DFT results

Calculations on S3TeW2 in Pmc21 (-2.4% uniaxial strain along [100]) with PBE+D3(BJ) (remark: without LO-TO splitting) yield a highest phonon wavenumber at q = 0 (without LO–TO splitting) of 416 cm-1.